HSE06 predicts that Rb2AsPSe6 (Imm2) (remark: doubtful: the cell and its end members may not have kept one structure) has an energy of mixing from RbPSe3 and RbAsSe3 in the Immm structure of 0.928 meV/atom.